{"compound": "In7GaSe5S3", "space_group": "P3m1", "system": "under 4.5 GPa pressure", "method": "HSE06+D3", "calculated smallest direct gap [eV]": 1.352}
{"compound": "C8H14O6Te2", "space_group": "P-1", "method": "HSE06+D3", "calculated smallest direct gap [eV]": 5.163}
{"compound": "PtSiS", "space_group": "Pca21", "method": "M06-HF", "calculated smallest direct gap [eV]": 6.638}
{"compound": "Sr3Sc2O5Te", "space_group": "P4/mmm", "method": "AM05", "calculated smallest direct gap [eV]": 2.435}
{"compound": "Pb2ZrSnO6", "space_group": "Pmm2", "system": "+2% biaxial strain parallel to (001)", "method": "DD-RSH-CAM", "calculated smallest direct gap [eV]": 4.521}
{"compound": "CuInSn2O6", "space_group": "R3", "system": "uniaxial strain ε = -1.5% along [0001]", "method": "HSE06", "remark": "doubtful", "calculated smallest direct gap [eV]": 0.435}
{"compound": "MgGa2SSe3", "space_group": "P1", "system": "+2% [001] uniaxial strain, lateral dimensions fixed", "method": "SCAN", "calculated smallest direct gap [eV]": 2.460}
{"compound": "ScIn3AlN5", "space_group": "Imm2", "system": "+3% biaxial strain in the (001) plane", "method": "GGA-PBEsol", "calculated smallest direct gap [eV]": 0.638}
{"compound": "PbCN2", "space_group": "P6_3/mmc", "method": "LAK", "calculated smallest direct gap [eV]": 2.268}
{"compound": "brookite (TiO2)", "system": "+2.25% [010]/[001] shear strain", "method": "LDA", "calculated smallest direct gap [eV]": 2.200, "measured": "unstrained TiO2 (brookite, Pbca): band gap = 3.1 eV"}
{"compound": "NaCuBrI", "space_group": "P3m1", "system": "in the unit cell of AgCuBrI", "method": "HSE06", "calculated smallest direct gap [eV]": 2.971}
{"compound": "NaTlIn2ICl3", "space_group": "Pm", "method": "HSE12", "calculated smallest direct gap [eV]": 3.014}